We ran r2SCAN+U+rVV10 on Br2CrO (space group Immm) and found that its magnetization M is 0.50 μ_B/atom.
We ran r2SCAN meta-GGA on Mg2Ni21B6 (space group Fm-3m) and found that its magnetization M is 0.00 μ_B/atom.
When La2OsO5 (space group I4/m) is calculated with r2SCAN meta-GGA, the magnetization M is 0.00 μ_B/atom.
When ScTiZr14 (space group Amm2) is calculated with r2SCAN meta-GGA, the magnetization M is 0.04 μ_B/atom.